When wurtzite GaN with Be on 16.7% of the cation sites and Ge on 16.7% of the cation sites (stress-free, one quasi-random Ga32Be8Ge8N48 cell) is calculated with r2SCAN+rVV10, the mean Born effective charge of Ga (perpendicular to c) is 2.63 e, the mean Born effective charge of Ga (along c) is 2.76 e, the mean Born effective charge of Be (perpendicular to c) is 1.85 e, the mean Born effective charge of Be (along c) is 1.92 e, the mean Born effective charge of Ge (perpendicular to c) is 3.08 e and the mean Born effective charge of Ge (along c) is 3.28 e.